Q: What does PBEsol give for Au5Cu4 (I4/mmm)?
A: The lowest zone-center optical phonon frequency (negative if imaginary) is 52.81 cm-1.